Calculated properties

When Na₇LiGe₄O₁₂ (P2/m, #10) is calculated with DFT-r2SCAN, the formation energy from the elements is -1.9 eV per atom.
We ran DFT-r2SCAN on the Hf-Ni-Be compound HfNiBe (Pnma, #62) and found that its magnetic moment is 0.0 μ_B/atom.
When Heusler Pd₂ZrAl (Fm3̄m, #225) is calculated with DFT-r2SCAN, the V/N is 17 A^3/atom.
When ordered In₀.₅Ga₀.₅Te (R3m, #160) is calculated with DFT-r2SCAN, the formation energy from the elements is -0.4 eV per atom.